Computed values

Lu2Pt (Pnma)
functional: hybrid DFT (HSE06)
remark: doubtful: it includes the strain energy of another functional's geometry
formation energy: -1.1 eV per atom

CaMgS2, (001) film, about 8 Å thick (on the ordered crystal's own axes), with Cd for the outermost Mg
functional: DFT-PBEsol
average distance from each atom to its closest neighbor: 2.547 Å
vertical distance between the top and bottom atoms: 5.792 Å
distance from a substituted site to the nearest host atom in the film: 2.465 Å

hexagonal barium titanate (P63/mmc, #194), Sc replacing Ti (site 1 of 2), site fraction 1/6
functional: DFT (r2SCAN)
remark: doubtful: the cell's symmetry or starting geometry may have kept it from a lower structure
doped-site bond distance d_avg, averaged over the 6 nearest neighbours: 2.098 Å

Y5NiAu4 (P4/mmm, #123)
functional: r2SCAN+rVV10
mean density of states in a window of roughly ±0.2 eV centred on E_F: 0.590 states/eV per atom

Fe2PtNi (R-3m)
functional: EAM (force field)
volume: 12 Å^3/atom

CsAg3Br6 (P1, #1), neutral Br vacancy defect (site 6 of 6), vs. pure elements, 30 atoms/cell
functional: DFT (LDA)
E_f: 0.8 eV

NdB3O6 (C2/c), La substituting for Nd, 1 in 4
functional: DFT-PBEsol
net magnetic moment of the simulation cell (spin only): 9 μB
highest spin moment of any atom: 2.895 μB

Pd2AgSn (P4/mmm, #123), Zn replacing Pd, site fraction 1/16
functional: DFT (r2SCAN)
mean density of states in a window of roughly ±0.4 eV centred on E_F: 0.429 states/eV per atom

Hf2PtS3Se3 (Cm, #8), 2D slab, 2 monolayers
functional: r2SCAN+rVV10
cleavage energy E_cl: 0.3 J m⁻²

MgCuP (P63mc, #186), (10-10) facet, 10.2 Å thick layer
functional: DFT-PBEsol
work function Φ: 4.3 eV

Ti3FeS6 (P-31c), neutral Fe interstitial, 40-atom cell
functional: DFT (r2SCAN)
mean density of states in a window of roughly ±0.4 eV centred on E_F: 0.510 states/eV per atom
spin polarisation near the Fermi level: -50.83 %
net magnetic moment of the simulation cell (spin only): 17.91 μB
highest spin moment of any atom: 3.436 μB

Sc4In3N7 (Immm), Zn substituting for In (site 2 of 2), 1 in 6
functional: hybrid DFT (HSE06)
theoretical largest E_g near the Fermi energy: 2.584 eV
theoretical electronic gap between occupied and empty levels: 0.000 eV

WMoRhAl5 (P4/mmm, #123), Cd replacing Al (next to 6 Al, 2 Mo, 2 Rh and 2 W), site fraction 1/20
functional: hybrid DFT (HSE06)
mean density of states in a window of roughly ±0.4 eV centred on E_F: 0.531 states/eV per atom

InAl3As3Sb (P3m1), (11-20) surface, 10.4 Å film
functional: DFT-PBEsol
E_surf: 0.6 J m⁻²

Rb2PdF2Cl2 (Cmmm, #65), Se replacing Cl, site fraction 1/8
functional: DFT (r2SCAN)
net magnetic moment of the simulation cell (spin only): 1 μB
highest spin moment of any atom: 0.437 μB

Ti2VGe6 (C222, #21), (001) facet, 13.4 Å thick layer
functional: hybrid DFT (HSE06)
remark: doubtful: it includes the strain energy of another functional's geometry
E_surf: 1.7 J m⁻²

Ba2Pd3AgSb4 (P-4m2, #115), neutral B interstitial defect, 30 atoms per supercell
functional: optB88-vdW
mean density of states in a window of roughly ±0.4 eV centred on E_F: 0.370 states/eV per atom

PtPd3In4 (R3, #146), neutral Pt vacancy defect, vs. pure elements, 32 atoms/cell
functional: DFT-PBEsol
E_f: 1.2 eV

HgGeS, (11-20) film, about 9 Å thick, with Sn for the outermost Ge
functional: DFT (LDA)
VBM depth below vacuum: 4.8 eV

Ni3Zn4 (P63/m, #176), Au replacing Zn (next to 9 Ni and 3 Zn), site fraction 1/16
functional: SG4
substitutional energy: 0.5 eV

CdHg2S3 (Cmc21, #36)
functional: Stillinger-Weber (force field)
remark: without LO-TO splitting
highest Γ-point phonon frequency: 362 cm^-1

In5Ga2As7 (R3m, #160), Ge replacing Ga (site 1 of 2), x_Ge = 16.7%
functional: DFT (r2SCAN)
remark: doubtful: the k-mesh, or the interpolation on it, may be too coarse
doped-site bond distance d_avg, averaged over the 4 nearest neighbours: 2.569 Å

Ti3B4 (C2/m, #12), In replacing Ti (7-fold site), site fraction 1/15
functional: r2SCAN-L
remark: doubtful: it includes the strain energy of another functional's geometry
substitutional energy: 3.7 eV

SrCoRuGe2 (I-4m2), Pt substituting for Co, 1 in 5
functional: DFT (r2SCAN)
mean density of states in a window of roughly ±0.4 eV centred on E_F: 0.446 states/eV per atom